Calculated properties

We ran r²SCAN on an As dopant on a Nb site (AsNb) in ferroelectric LiNbO$_{3}$ in R3c, rhombohedral (1 out of 8) and found that its substitution energy E$_{sub}$ is 6.3 eV.

When a W dopant on a Ta site (WTa) (site 4 of 5) in Ta$_{5}$NbC$_{3}$ in P3m1, trigonal (1 out of 20) is calculated with r²SCAN, the substitution energy E$_{sub}$ is 1.0 eV.

When Rb substituting for Sr (site 2 of 2) in Sr3Ti2RuO9 in P-3m1 (1 in 6) is calculated with PBEsol, the substitution energy E$_{sub}$ is 3.7 eV.

We ran PBEsol on Pd substituting for Ag (next to 10 Ag and 2 Pt) in PtAg8 in I4/mmm (1 in 24) and found that its substitution energy E$_{sub}$ is -0.1 eV.

We ran PBEsol on Ag substituting for Mg in karrooite (MgTi2O5) in Cmcm (1 in 6) and found that its substitution energy E$_{sub}$ is 6.8 eV.

We ran HSE06 on an Al dopant on a Ti site (AlTi) in A15 Ti$_{3}$Pt (1 out of 24) and found that its substitution energy E$_{sub}$ is -0.3 eV.

When Co substituting for Pt in TaMoRu3Pt3 in P-6m2 (1 in 9) is calculated with PBEsol, the substitution energy E$_{sub}$ is 0.6 eV.

We ran HSE06 on P substituting for Te in NiTe in R3m (1 in 15) and found that its substitution energy E$_{sub}$ is 0.3 eV.

We ran LDA on a Nb dopant on an Ag site (NbAg) in chalcopyrite AgGaS$_{2}$ in I-42d, tetragonal (1 out of 8) (remark: doubtful: it includes the strain energy of another functional's geometry) and found that its substitution energy E$_{sub}$ is 1.8 eV.

When a Nb dopant on a Mo site (NbMo) in MoP in P3m1, trigonal (1 out of 18) is calculated with HSE06, the substitution energy E$_{sub}$ is -0.7 eV.

When an Al dopant on an In site (AlIn) in InGeTe in R-3m, rhombohedral (1 out of 8) is calculated with rVV10, the substitution energy E$_{sub}$ is -0.3 eV.

When Ta substituting for Ca (site 3 of 3) in SrCa3Cu4 in P3m1 (1 in 12) is calculated with r²SCAN (remark: doubtful), the substitution energy E$_{sub}$ is 2.9 eV.

We ran OFR2 on As substituting for S (4-fold site) in Sc2MnS4 in C2/m (1 in 16) (remark: doubtful: it includes the strain energy of another functional's geometry) and found that its substitution energy E$_{sub}$ is 2.6 eV.

When a Se dopant on a Te site (SeTe) in Sn$_{3}$AsTe$_{2}$ in P-1, triclinic (1 out of 12) is calculated with SevenNet-0 (machine-learned potential), the substitution energy E$_{sub}$ is -0.3 eV.

When a Bi dopant on a Zr site (BiZr) in Al$_{4}$Zr$_{2}$C$_{5}$ in R-3m, rhombohedral (1 out of 6) is calculated with MS-PBEl (remark: doubtful: it includes the strain energy of another functional's geometry), the substitution energy E$_{sub}$ is 7.0 eV.

We ran PBEsol on Co substituting for Ni (10-fold site) in PtPd3Ni4Si8 in Pm (1 in 8) and found that its substitution energy E$_{sub}$ is -0.2 eV.

When a Cd dopant on a Sc site (CdSc) in Y$_{2}$ScRh$_{3}$ in P4/mmm, tetragonal (1 out of 4) is calculated with LDA (remark: doubtful: it includes the strain energy of another functional's geometry), the substitution energy E$_{sub}$ is 1.4 eV.

We ran vdW-DF2 on a Pd dopant on a Ga site (PdGa) in ZnGa$_{2}$O$_{4}$ in I4$_{1}$/amd, tetragonal (1 out of 8) (remark: doubtful: it includes the strain energy of another functional's geometry) and found that its substitution energy E$_{sub}$ is 3.9 eV.

When Sn substituting for Nb (6-fold site) in Ba5Nb4O15 in P-3m1 (1 in 4) is calculated with HSE06 (remark: doubtful: it includes the strain energy of another functional's geometry), the substitution energy E$_{sub}$ is 7.1 eV.

When an O dopant on a N site (ON) (site 2 of 3) in Mg$_{3}$CrN$_{4}$ in Pmn2$_{1}$, orthorhombic (1 out of 16) is calculated with r²SCAN, the substitution energy E$_{sub}$ is -3.1 eV.

We ran r²SCAN on a Ni dopant on a Zn site (NiZn) (8-fold site) in ordered Pd$_{2}$ZnSn$_{0.5}$Ge$_{0.5}$ in P4/mmm, tetragonal (1 out of 8) and found that its substitution energy E$_{sub}$ is 0.8 eV.

We ran HSE06 on Os substituting for Fe in FeSi2 in P4/mmm (1 in 8) and found that its substitution energy E$_{sub}$ is -0.5 eV.

When a Cd dopant on a Zn site (CdZn) in ordered ZnSnAs$_{1.5}$Sb$_{0.5}$ in C2, monoclinic (1 out of 8) is calculated with r²SCAN, the substitution energy E$_{sub}$ is 0.3 eV.

When Si substituting for As in Tl2CuAsO4 in P21 (1 in 4) is calculated with r²SCAN, the substitution energy E$_{sub}$ is -4.1 eV.